First-principles data

According to MACE-MPA-0 (machine-learned potential), MgGaPO (Pca2₁) (remark: without LO-TO splitting) has an ω_max(Γ) of 397 cm-1.

At the r²SCAN level, Ga2Al4P3Bi3 (P-4m2) shows a volume per atom of 25.7 Å^3/atom.

At the GGA-PBEsol level, SrMnIrP2 (I-4m2) shows a density of states N(E) averaged over approximately EF ± 0.2 eV of 0.526 states/eV per atom, a Hill shear modulus of 55.96 GPa, a Hill-averaged Young's modulus of 140.2 GPa, an elastic stiffness c11 of 235.5 GPa, an elastic stiffness c12 of 86.92 GPa and an elastic stiffness c13 of 61.22 GPa.

According to GGA-PBEsol, Y2ScInN4 (Pmmm) (remark: doubtful) has a relative permittivity εr (electronic contribution, averaged over directions) of 11.25 and a directionally averaged long-wavelength refractive index of 3.354.

At the GGA-PBEsol level, In₂SnTe (I-42d) shows a heat of formation of -0.10 eV atom⁻¹.

According to HISS, Mg₅S₂Se₂Te (R3m) has a calculated minimum direct band gap of 2.654 eV and a direction-averaged hole mass mh (harmonic mean) of 0.477 mₑ.

According to r²SCAN, Sr₂Au₃Ga (Pmm2) has a volume per atom of 25.3 Å^3/atom.

According to r²SCAN-L, VO (P4/nmm) ([100]–[001] shear strain: +2.25%) has a density of states N(E) averaged over approximately EF ± 0.2 eV of 0.707 states/eV per atom, a Fermi velocity averaged over the Fermi surface of 3.461 10⁵ m/s, a strain energy Es of -0.356 meV per atom and a τ of -0.068 GPa.

According to rev-vdW-DF2, Ti₃Ni (P4/mmm) has a volume per atom of 14.9 Å^3/atom.

According to HSE, ordered Ga₀.₅Al₀.₅N (R-3m) (under an applied pressure of 4 GPa) has a calculated electronic band gap of 3.93 eV.

At the PET-OMat-S (machine-learned potential) level, K₃Na₆As₂P (Immm) ((010)-plane biaxial strain: +3%) shows a volume per atom of 26.2 Å^3/atom.

According to AM05, TiWAl (I4mm) has a calculated electronic band gap of 0.00 eV.

At the evGW0@r²SCAN level, Cs2BiOF5 (I4mm) (on the lattice of Cs2SbOF5) shows a calculated minimum direct band gap of 5.537 eV.

At the HISS level, Ta₃NbW₂C₃ (P3m1) shows a density of states N(E) averaged over approximately EF ± 0.2 eV of 0.252 states/eV per atom.

At the GGA-PBEsol level, A15 Mo3Sn (Pm-3n) (-1.6% biaxial strain in the (110) plane) (remark: without LO-TO splitting) shows an ω_max(Γ) of 261 cm-1.

According to GGA-PBEsol, CaZrCu₂ (P4/mmm) (with the lattice vectors of CaZrIr₂) has a density of states N(E) averaged over approximately EF ± 0.2 eV of 0.856 states/eV per atom, a directionally averaged bare plasma frequency of 4.347 eV, a ħω_p,ab of 5.032 eV, an orientation-averaged ρλ product of 10.08 10⁻¹⁶ Ω m² and a (ρλ)_ab of 7.658 10⁻¹⁶ Ω m².